Computed values

| Formula | Symmetry | Method | Shortest bond length from Al to its first coordination sphere [Å] | Longest Al–X distance (X = first-shell neighbor) [Å] |
|---|---|---|---|---|
| Al2TaNbO8 | Cm | DFT (PBE) | 1.834 | 2.006 |
| monoclinic CuCo2AlO4 | C2/m | DFT (PBEsol) | 1.862 | 1.862 |
| monoclinic Pt2CoNi2Al5 | C2/m | DFT (PBEsol) | 2.446 | 3.112 |
| InGaAl4N6 | Cm | DFT (PBEsol) | 1.859 | 1.964 |
| monoclinic Ga2Al2SnO8 | C2/m | DFT (PBEsol) | 1.865 | 2.034 |
| Zn2Al5 | C2/m | DFT (r2SCAN) | 2.782 | 2.843 |
| monoclinic Sc3Al2N5 | C2/m | DFT (PBEsol) | 2.083 | 2.221 |
| monoclinic In2GaAl2Sb5 | Cm | DFT (r2SCAN) | 2.667 | 2.702 |
| monoclinic In3Ga2AlP6 | Cm | DFT-LDA | 2.354 | 2.417 |